With PBEsol, we obtain for HfO2: the (−111) surface of monoclinic HfO2 with 3 F, 1 O and 2 H added, structure 5f5240 an energy from the start of -4.15 eV. Calculations on Si: the Si(001) surface with 2 Sn and 1 H added, structure 1c7173 with PBEsol yield an energy from the start of -0.67 eV.